Simulation summary

compound; case; functional; remark; shortest distance from the molecule's Mo to the surface's Pt [Å]; shortest distance from the molecule's N to the surface's Pt [Å]; elongation of the molecule's most stretched Mo-N bond on adsorption [%]; net Bader charge of the adsorbed molecule [e]
clean platinum (111) surface; bis(tert-butylimido)bis(dimethylamido)molybdenum adsorbed, in-plane cell area 1.07 nm²; r2SCAN+rVV10; its electronic state is in doubt; 2.60; 2.09; 14; 0.37